{"formula": "yttrium monosilicide", "sg": "Cmcm, no. 63", "case": "ideal stoichiometry", "xc": "r²SCAN + transition-state theory with r²SCAN vibrations", "remark": "this method missed its lab check on diffusion in compounds; a lower path may exist", "Arrhenius activation energy of the a-axis net-transport diffusion coefficient (not the tracer one) of Y at 300 °C [eV]": 4.24, "log₁₀ of the a-axis Y diffusivity for net mass transport (not the tracer diffusivity) in cm²/s at 100 °C": -57.7, "log₁₀ of the a-axis Y diffusivity for net mass transport (not the tracer diffusivity) in cm²/s at 300 °C": -37.7, "log₁₀ of the a-axis Y diffusivity for net mass transport (not the tracer diffusivity) in cm²/s at 400 °C": -32.2, "pre-exponential factor of the net-transport (not tracer) diffusion coefficient of Y along a [cm²/s]": 0.4, "activation volume of the non-tracer, net-transport diffusivity of Y in the [100] direction [atomic volumes]": 1.18}